monoclinic AlInP₂ (Pm), Si atom occupying a P lattice site (Si_P) (site 1 of 6), 1 in 12 by PBEsol (remark: doubtful) => ΔE_sub 1.89 eV
Fe3Co (P4/nmm) by SevenNet-l3i5 (machine-learned potential) => shear modulus (VRH average) 79.58 GPa, modulus of elasticity (Hill average) 221.1 GPa, second-order elastic constant C11 410.5 GPa, second-order elastic constant C12 309.2 GPa, second-order elastic constant C13 304.3 GPa, second-order elastic constant C33 354.9 GPa